Simulation summary

| Crystal | Space group | Functional | Theoretical gap between filled and empty bands at the mesh's k-points, which can be wider than the band gap (0 if under 0.1 eV) [eV] |
|---|---|---|---|
| Co6O7Rb2 | #58 | r²SCAN | 1.12 |